r2SCAN+rVV10 predicts that monoclinic YCBr (space group C2/m, #12) has a relaxation strain of the exfoliated layer of 0.0 %, a repeat distance per layer in the bulk of 9.81 Å and a shortest interatomic distance between layers of 3.86 Å.
r2SCAN+rVV10 gives rhombohedral Ba8Rh3Pd (space group R-3m, #166) a relaxation strain of the exfoliated layer of -0.7 %, a repeat distance per layer in the bulk of 7.02 Å and a shortest interatomic distance between layers of 4.59 Å.
r2SCAN+rVV10 predicts that CuNiTe2 (space group P-4m2) has a relaxation strain of the exfoliated layer of -3.5 %, a repeat distance per layer in the bulk of 6.04 Å and a shortest interatomic distance between layers of 3.75 Å.
r2SCAN+rVV10 predicts that trigonal Zr(HPO3)2 (space group P-3, #147) has a relaxation strain of the exfoliated layer of -1.9 %, a repeat distance per layer in the bulk of 5.30 Å and a shortest interatomic distance between layers of 2.76 Å.
r2SCAN+rVV10 predicts that RbLiGe (space group C2/m) has a relaxation strain of the exfoliated layer of 0.8 %, a repeat distance per layer in the bulk of 11.81 Å and a shortest interatomic distance between layers of 5.40 Å.
r2SCAN+rVV10 gives tetragonal Ni5SbTe2 (space group I4/mmm, #139) a relaxation strain of the exfoliated layer of 0.0 %, a repeat distance per layer in the bulk of 9.48 Å and a shortest interatomic distance between layers of 3.85 Å.
r2SCAN+rVV10 predicts that Ta10SeS3 (space group P4mm) has a relaxation strain of the exfoliated layer of 0.0 %, a repeat distance per layer in the bulk of 22.23 Å and a shortest interatomic distance between layers of 3.46 Å.
r2SCAN+rVV10 gives orthorhombic MnRhBi3 (space group Cmmm, #65) a relaxation strain of the exfoliated layer of -0.7 %, a repeat distance per layer in the bulk of 6.88 Å and a shortest interatomic distance between layers of 3.67 Å.
r2SCAN+rVV10 predicts that triclinic BaTa4S8 (space group P-1, #2) has a relaxation strain of the exfoliated layer of 0.0 %, a repeat distance per layer in the bulk of 13.77 Å and a shortest interatomic distance between layers of 3.50 Å.
r2SCAN+rVV10 predicts that rhombohedral GeSb2Te4 (space group R3m, #160) has a relaxation strain of the exfoliated layer of -0.6 %, a repeat distance per layer in the bulk of 13.98 Å and a shortest interatomic distance between layers of 3.86 Å.
r2SCAN+rVV10 predicts that monoclinic Tb(NO3)3 (space group P2_1/c, #14) has a relaxation strain of the exfoliated layer of 0.0 %, a repeat distance per layer in the bulk of 10.85 Å and a shortest interatomic distance between layers of 2.92 Å.
r2SCAN+rVV10 gives tetragonal K2RuOsP2 (space group P-4m2, #115) a relaxation strain of the exfoliated layer of 0.0 %, a repeat distance per layer in the bulk of 10.10 Å and a shortest interatomic distance between layers of 5.20 Å.
r2SCAN+rVV10 gives Ba2Hg (space group I4/mmm) a relaxation strain of the exfoliated layer of -1.4 %, a repeat distance per layer in the bulk of 7.59 Å and a shortest interatomic distance between layers of 4.75 Å.
r2SCAN+rVV10 predicts that rhombohedral Bi2InTe4 (space group R-3m, #166) has a relaxation strain of the exfoliated layer of -0.6 %, a repeat distance per layer in the bulk of 14.12 Å and a shortest interatomic distance between layers of 3.85 Å.
r2SCAN+rVV10 predicts that monoclinic Ti2Te3S (space group Pm, #6) has a relaxation strain of the exfoliated layer of -0.3 %, a repeat distance per layer in the bulk of 6.60 Å and a shortest interatomic distance between layers of 3.81 Å.
r2SCAN+rVV10 predicts that rhombohedral NiGaTe (space group R-3m, #166) has a relaxation strain of the exfoliated layer of -0.6 %, a repeat distance per layer in the bulk of 8.46 Å and a shortest interatomic distance between layers of 3.75 Å.
r2SCAN+rVV10 predicts that rhombohedral MgAl2Se4 (space group R-3m, #166) has a relaxation strain of the exfoliated layer of 0.0 %, a repeat distance per layer in the bulk of 12.90 Å and a shortest interatomic distance between layers of 4.03 Å.
r2SCAN+rVV10 predicts that orthorhombic GdTe3 (space group Cmcm, #63) has a relaxation strain of the exfoliated layer of 0.0 %, a repeat distance per layer in the bulk of 12.93 Å and a shortest interatomic distance between layers of 4.32 Å.
r2SCAN+rVV10 predicts that rhombohedral ZnGeSe2 (space group R3m, #160) has a relaxation strain of the exfoliated layer of -1.2 %, a repeat distance per layer in the bulk of 7.09 Å and a shortest interatomic distance between layers of 3.26 Å.
r2SCAN+U+rVV10 gives monoclinic MnCrCl6 (space group C2, #5) a relaxation strain of the exfoliated layer of 0.0 %, a repeat distance per layer in the bulk of 5.79 Å and a shortest interatomic distance between layers of 3.59 Å.
r2SCAN+rVV10 gives rhombohedral InGe6Te8 (space group R-3, #148) a relaxation strain of the exfoliated layer of -1.2 %, a repeat distance per layer in the bulk of 5.56 Å and a shortest interatomic distance between layers of 3.74 Å.
r2SCAN+rVV10 gives orthorhombic LuSBr (space group Pmmn, #59) a relaxation strain of the exfoliated layer of -0.3 %, a repeat distance per layer in the bulk of 7.99 Å and a shortest interatomic distance between layers of 3.84 Å.
r2SCAN+rVV10 gives trigonal IrSF (space group P3m1, #156) a relaxation strain of the exfoliated layer of -0.4 %, a repeat distance per layer in the bulk of 4.70 Å and a shortest interatomic distance between layers of 3.07 Å.
r2SCAN+rVV10 predicts that Tl2SbOF5 (space group I4mm) has a relaxation strain of the exfoliated layer of 1.4 %, a repeat distance per layer in the bulk of 4.74 Å and a shortest interatomic distance between layers of 2.93 Å.